| compound | symmetry | case | theory | result |
|---|---|---|---|---|
| orthorhombic MgP2 | Pna2_1, No. 33 | in the HgP2 lattice | HSE06 | calculated bandgap energy 2.1 eV |
| monoclinic SnCaSi2O7 | C2, No. 5 | - | PBEsol | Hill-averaged shear modulus G_H 61.70 GPa; E_Hill 161.5 GPa; isotropic Poisson ratio (VRH) 0.309; longitudinal sound velocity v_l (polycrystalline) 7.384 km s⁻¹; polycrystalline transverse sound velocity 3.882 km s⁻¹ |